Simulation summary

We ran r2SCAN+rVV10 on the Pt(111)/w-Al0.67Sc0.33N(0001)/Pt(111) capacitor in short circuit (8 cation planes thick, ordered alloy with zigzag chains of the rarer cation, fcc Pt strained to fit the film, abrupt single-domain model, with 1 N removed and 1 O added for each outermost cation at its top interface, polarized toward the top interface, at the interface that the polarization points toward) (remark: not checked against measurements) and found that its interfacial Al–Pt contact density (Al in the film, Pt in the electrode) is 14.5 per nm², its length of the shortest contact between aluminum in the film and platinum in the electrode is 2.33 Å, its mean separation of film Al and electrode Pt atoms in contact across the interface is 2.49 Å, its interfacial Sc–Pt contact density (Sc in the film, Pt in the electrode) is 10.9 per nm², its length of the shortest contact between scandium in the film and platinum in the electrode is 2.61 Å and its mean separation of film Sc and electrode Pt atoms in contact across the interface is 2.62 Å.